Simulation summary

| Crystal | Symmetry | Case | Theory | Remark | Result |
|---|---|---|---|---|---|
| Ir2Pb | Pnma | - | LDA | - | formation enthalpy 0.50 eV/atom |
| InGa2Al3As6 | No. 156 | - | r²SCAN | - | volume 23.7 Å³ per atom |
| Rb2LaBiS4 | No. 10 | - | MGGAC | - | electron effective mass 0.47 m0 |
| C3H2F6O4S2 | No. 4 | 4 GPa | rVV10 | doubtful: two programs disagree under rVV10 | electron effective mass 3.51 m0 |